Formula	Symmetry	Method	Remark	Result
NiAgAl$_2$	R$\bar{3}$m	EAM (force field)	doubtful: it relaxed to a cell whose proportions differ from the given one's by over 8%	shear modulus (Hill average) 34.16 GPa; Young's modulus (Hill average) 92.37 GPa; elastic constant C11 174.5 GPa; elastic constant C12 88.33 GPa; elastic constant C13 70.47 GPa; elastic constant C33 140.0 GPa
B1 yttrium(III) nitride	-	PET-MAD-S 1.6 (machine-learned potential)	-	shear modulus (Hill average) 120.5 GPa; Young's modulus (Hill average) 284.8 GPa; elastic constant C11 309.0 GPa; elastic constant C12 68.82 GPa; elastic constant C44 120.8 GPa; Poisson's ratio (Hill average) 0.181
BaSrHfTiO$_6$	F$\bar{4}$3m	PBE	-	shear modulus (Hill average) 99.91 GPa; Young's modulus (Hill average) 248.9 GPa; highest zone-centre vibration of the computed cell 789.2 cm⁻¹; Poisson's ratio (Hill average) 0.246; longitudinal speed of sound in a polycrystal 6.637 km/s; transverse speed of sound in a polycrystal 3.853 km/s
CuGaPCl	I212121	PBEsol	-	shear modulus (Hill average) 24.60 GPa; Young's modulus (Hill average) 63.26 GPa
Al$_5$GaP$_3$As$_3$	Cm	GFN1-xTB (tight binding)	-	shear modulus (Hill average) 33.42 GPa; Young's modulus (Hill average) 86.18 GPa; highest zone-centre vibration of the computed cell 393.7 cm⁻¹; energy of mixing from Al2PAs and Ga2PAs in the R3m structure -21.81 meV/atom; Poisson's ratio (Hill average) 0.289; Vickers hardness (empirical estimate) 5.047 GPa
Ti$_3$CN$_2$	Immm	PET-OMat-S (machine-learned potential)	-	shear modulus (Hill average) 178.6 GPa; Young's modulus (Hill average) 434.2 GPa
PtCuSn$_2$	P$\bar{3}$m1	MACE-MPA-0 (machine-learned potential)	-	shear modulus (Hill average) 23.46 GPa; Young's modulus (Hill average) 64.32 GPa; elastic constant C11 105.3 GPa; elastic constant C12 74.93 GPa; elastic constant C13 55.75 GPa; elastic constant C33 170.7 GPa
HgZn$_2$Se$_3$	Imm2	PET-OMAD-S (machine-learned potential)	-	shear modulus (Hill average) 22.96 GPa; Young's modulus (Hill average) 60.90 GPa
Hf$_3$W$_3$C$_2$N$_4$	P321	PET-OMAD-S (machine-learned potential)	-	shear modulus (Hill average) 184.7 GPa; Young's modulus (Hill average) 456.7 GPa; highest zone-centre vibration of the computed cell 708.3 cm⁻¹; energy of mixing from HfWN2 and HfWC2 in the P-6m2 structure -80.41 meV/atom
PdSe$_2$O$_5$	C2/c	rVV10	-	shear modulus (Hill average) 18.73 GPa; Young's modulus (Hill average) 46.07 GPa; Poisson's ratio (Hill average) 0.230
GaAlTe$_2$	P3m1	PET-MAD-S 1.6+D3(BJ) (machine-learned potential)	-	shear modulus (Hill average) 16.49 GPa; Young's modulus (Hill average) 40.47 GPa; elastic constant C11 75.38 GPa; elastic constant C12 19.85 GPa; elastic constant C13 8.15 GPa; elastic constant C33 28.36 GPa
K$_2$AgBi	Cmcm	SevenNet-0 (machine-learned potential)	-	shear modulus (Hill average) 5.49 GPa; Young's modulus (Hill average) 14.35 GPa; Poisson's ratio (Hill average) 0.307